First-principles data

| Crystal | System | Theory | Remark | Result |
|---|---|---|---|---|
| Cl on O's site in amorphous In-Ga-Zn oxide (In:Ga:Zn = 3:1:1) | at an O site originally bonded to Ga at 1.87 Å, In at 2.18 Å, In at 2.25 Å, In at 2.30 Å | r²SCAN | a learned potential made the glass; not checked against measurements; one site in one model | Fermi level, counted upwards from the conduction band minimum, at which the ion takes two electrons and parts into a neutral O vacancy and a distant ion (charge +1) 0.59 eV |
| amorphous oxide with a metal composition of In:Ga:Zn = 1:1:2 | Zn atom (bonded to 4 O at 1.93 to 1.99 Å), undefected host, quenched structure no. 7 | HSE06 on r2SCAN geometries | such values missed their lab check; a learned potential made the glass | quadrupole coupling C_Q of ⁶⁷Zn 30.1 MHz |
| O₂Si≡Si• centre near the SiO<sub>2</sub>/Si(001) interface, model 2 | 0.9 Å into the amorphous SiO2 from interface 1, total charge 0, reaction: Si-H + H2S → Si-SH + H2 | r2SCAN + transition-state theory with a kT/h prefactor | one path at one site in one model; not checked against measurements | log10 of the zero-point-corrected forward rate per second (at 125 °C) -6.8; log10 of the zero-point-corrected forward rate per second (at 400 °C) 1.5; log10 of the zero-point-corrected reverse rate per second (at 125 °C) -2.6; log10 of the zero-point-corrected reverse rate per second (at 400 °C) 4.0 |
| reaction HI* → H* + I* on Ru/Si-terminated CsCl-type RuSi(110) precovered with 5.1 I per nm² | simulation cell of 0.97 nm² in the surface plane | r2SCAN+rVV10//rev-vdW-DF2 | the same calculation in rev-vdW-DF2 missed its lab check on clean surfaces' barriers; the clean surface's value is doubtful | energy of the transition state less that on the clean surface, both relative to the gas 0.35 eV |